First-principles data

PBEsol run on InSbSTe2 [R3m], in the unit cell of BiSbSTe2 finished: mean distance to the nearest neighbour = 2.917 Å, mean distance from the In site to its 6 nearest neighbours = 2.938 Å